{"formula": "rhombohedral ZnInGaO4 (IGZO)", "sg": "#160", "xc": "HSE06 hybrid DFT", "magnetization M [μ_B/atom]": 0.00}
{"formula": "BaDy2O4", "sg": "Pnma", "xc": "r2SCAN0", "remark": "4f moments left out", "magnetization M [μ_B/atom]": 0.00}
{"formula": "Co5Ir2", "sg": "C2/m", "xc": "r2SCAN meta-GGA", "magnetization M [μ_B/atom]": 1.66}
{"formula": "inverse spinel FeGa2O4", "sg": "#74", "xc": "r2SCAN+U", "magnetization M [μ_B/atom]": 0.00}
{"formula": "orthorhombic C2 Hf3 O1", "sg": "#71", "xc": "r2SCAN meta-GGA", "magnetization M [μ_B/atom]": 0.00}
{"formula": "B20 cobalt monosilicide", "sg": "#198", "xc": "r2SCAN-L", "magnetization M [μ_B/atom]": 0.00}
{"formula": "hexagonal Er1 H1 Se1", "sg": "#187", "xc": "r2SCAN+rVV10", "remark": "4f moments left out", "magnetization M [μ_B/atom]": 0.00}
{"formula": "monoclinic Co3 Fe1 Li4 O16 P4", "sg": "#6", "xc": "r2SCAN+U", "magnetization M [μ_B/atom]": 0.04}